First-principles data

formula  space group  system  method  remark  surface formation energy [J m-2]
Ruddlesden-Popper Sr2HfO4  I4/mmm  (101) slab  r²SCAN+rVV10  may be polar  1.94